First-principles data

Formula; Space group; Theory; Superconducting energy gap in the absence of 4f moments [meV]; Superconducting penetration depth λL (4f moments omitted) [nm]; Superconducting coherence length without 4f magnetic moments [nm]; Renormalized Sommerfeld coefficient γ0(1 + λep) [mJ/(K² mol of formula units)]; Spin-summed Fermi-level DOS [per eV per atom]; Plasma frequency [eV]
hexagonal Zn5Sm; No. 191; r2SCAN; 0.084; 49; 1200; 6.3; 0.30; 4.8